AgZn2Ga intermetallic (space group R3m) (sheared by +1.12% between the [1-100] and [11-20] axes) was studied in optB86b-vdW, where its computed band gap equals 0.0 eV. V4Mo intermetallic (space group R-3m) was studied in r2SCAN+SOC, where its density of states within about 0.2 eV of the Fermi energy equals 1.378 states/eV per atom. Within DFT-HSE06, tetragonal strontium molybdate (+3% isotropic strain within the (100) plane) is found to have a computed lowest direct bandgap of 5.190 eV. Within M06, gamma-Si3N4 (space group Fd-3m) (+2.4% uniaxial strain along [001]) is found to have a computed band gap of 5.5 eV. As measured, unstrained Si3N4 (c (cubic), Fd-3m) has a band gap of 4.8 eV. Ca4Mg4SnGe3 (space group I4mm) was studied in DFT-r2SCAN (remark: doubtful), where its CBM effective mass equals 0.46 m_0. Within DFT-r2SCAN, Li2Ga2Se3S (space group C2) is found to have a harmonic mean of the directional hole effective masses of 0.528 m_0, a largest normal-mode wavenumber at the simulation cell's Brillouin-zone center of 363.9 cm^-1 and a mixing enthalpy with respect to I-42d LiGaS2 and I-42d LiGaSe2 of 3.115 meV atom⁻¹. Nb4Mo intermetallic (space group I4/m) was studied in DFT-r2SCAN, where its volume per atom equals 17 Å³ per atom. Within PET-OMAD-S (machine-learned potential), Ba2SrSO6 (space group Fm-3m) is found to have a bulk modulus B0 of 120 GPa.